Calculated properties

Li2FeCl4 (Cmmm) by r2SCAN+rVV10 → total magnetic moment per atom 0.57 μB/atom
tetragonal Ga2InP3 (I-4m2, #119), -3.6% uniaxial strain along [100] by r2SCAN+D3(BJ) → average volume per atom 21.3 Å^3/atom
CuZn3O4 (Imm2) by SevenNet-0 (machine-learned potential) (remark: doubtful: it relaxed to a cell whose proportions differ from the given one's by over 8%) → ΔHf -1.13 eV per atom
rhombohedral AgLaO2 (R-3m, #166) by r2SCAN meta-GGA → average volume per atom 19.4 Å^3/atom
CuCl, sheet by PET-OMat-S (machine-learned potential) → ΔHf -0.49 eV per atom
zinc-blende GeSi by DFT (PBEsol) → average volume per atom 21.2 Å^3/atom
CsCrS2O8 (P321) by PBE+U → average volume per atom 16.9 Å^3/atom
Pb2NBr (R-3m), on the lattice of Pb2NI by DFT-LDA → near-Fermi-level density of states (DOS, window half-width ≈ 0.2 eV) 0.147 states/eV per atom